Simulation summary

r2SCAN gives SrAlSiN3 (P21) a formation energy per atom of -1.47 eV atom⁻¹.
HSE06 gives Cu6VWSe8 (F-43m) a calculated E_gap of 1.21 eV.
r2SCAN gives monoclinic Ag2GeTeS2 (Cc) a crystallographic density Dx of 5.46 g cm⁻³, a formation energy ΔEcp relative to the most competing phases of 58 meV atom⁻¹ and a cohesion energy of 3.16 eV atom⁻¹.
the study of adsorption in HSE06 (starting from r2SCAN's structures) gives the (11-1) surface of TiNb2C2 (C2/c) a HSE06-calculated chlorine adsorption energy ΔE_Cl of -2.92 eV.
r2SCAN gives monoclinic PrSrLiTeO6 (Cm) a crystallographic density Dx of 6.17 g cm⁻³ and a formation energy ΔEcp relative to the most competing phases of 6 meV atom⁻¹.
r2SCAN predicts that cubic Al16Rh7Zr6 (211) (Fm-3m) has an E_surf of 2.02 J m⁻².
r2SCAN predicts that monoclinic NiFe8 (311) (C2/m) has an E_surf of 2.51 J m⁻².
HSE06 predicts that triclinic Re2Pr3O9 (P-1) has a crystallographic density Dx of 8.22 g cm⁻³ and a formation energy ΔEcp relative to the most competing phases of -3 meV atom⁻¹.
r2SCAN predicts that cubic Co24Fe7Sb (Pm-3m) has a maximum magnetic moment on an individual atom of 2.97 μB, a magnetisation μ0M of 1.99 T, an unsigned degree of spin polarisation at EF of 54 % and a magnetic energy difference ΔE = E_other − EFM (lowest-energy other order) of 140 meV per magnetic atom.
r2SCAN predicts that triclinic Ga7AuCu8O16 (P1) has a G of 30 GPa and a tensile modulus of 79 GPa.
r2SCAN predicts that orthorhombic MnErGe (210) (Pnma) has an adsorption energy of intact NH3 (r²SCAN) of -1.21 eV.
PBEsol predicts that hexagonal VZr27Te26 (0001) (P-6m2) has an E_surf of 1.51 J m⁻².
r2SCAN+rVV10 predicts that triclinic SnZnF4 (001) (P-1) has an ionisation energy of 6.02 eV.
r2SCAN predicts that 2H-NiBaO3 (10-10) (P63/mmc) (spin-unpolarized) has an ionisation energy of 3.88 eV.
r2SCAN+rVV10 predicts that cubic In15AuAs16 (I-43m) has a formation energy per atom of -0.29 eV atom⁻¹.
r2SCAN+rVV10 predicts that 1T-Sc2CCl2 has a G of 30 GPa and a tensile modulus of 74 GPa.
r2SCAN predicts that monoclinic Fe2Mn5 (201) (C2/c) has an E_surf of 1.92 J m⁻².
vdW-DF-cx gives monoclinic PtNb2Te6 (C2/m) an energy barrier for interlayer sliding of 7.82 meV/Å² and an interlayer sliding barrier (at the harder gap if there are two) of 7.82 meV/Å².
r2SCAN+rVV10 gives rhombohedral SnAg2Cl6 (R-3) a total magnetic moment per atom of 0.00 μB/atom.
r2SCAN+rVV10 gives orthorhombic Sn3NaTe4 (Cmmm) a total magnetic moment per atom of 0.00 μB/atom.
r2SCAN+rVV10 gives rhombohedral MoCa3O6 (R3) a total magnetic moment per atom of 0.00 μB/atom.
r2SCAN predicts that rhombohedral CuSi15N32 (R-3) (remark: the magnetic order is undecided) has a total magnetic moment per atom of 0.02 μB/atom.
r2SCAN gives Fe2Mo Laves phase (P63/mmc) a total magnetic moment per atom of 1.79 μB/atom.
r2SCAN predicts that triclinic NiSr2TeO6 (P-1) has a maximum magnetic moment on an individual atom of 1.65 μB, a magnetisation μ0M of 0.00 T and a magnetic energy difference ΔE = E_other − EFM (lowest-energy other order) of -32 meV per magnetic atom.
r2SCAN gives tetragonal NiBi31O32Se16 (P4mm) a formation energy per atom of -1.03 eV atom⁻¹.
r2SCAN predicts that TmFe2B2 (I4/mmm) has an average volume per atom of 11.2 Å³/atom.
r2SCAN gives a neutral O vacancy in rhombohedral HgTiB2O6 (R-3) (O-rich limit) a defect formation enthalpy ΔHf of 4.30 eV.
r2SCANh gives Ag4In3(AsSe6O24)(SeO4)2 (C2/m) an average volume per atom of 14.5 Å³/atom.
HSE06 predicts that triclinic Sr3CdGa8Se16O48 (P1) has an average volume per atom of 13.8 Å³/atom.
r2SCAN gives monoclinic Sn4CrCa23O32 (100) (P2/m) an E_surf of 0.77 J m⁻².
r2SCAN predicts that tetragonal Al12La (310) (I4/mmm) has an E_surf of 0.99 J m⁻².
r2SCAN gives trirutile WCr2O6 (element: O, face: (1 1 0)) a surface oxygen vacancy formation energy of 3.00 eV.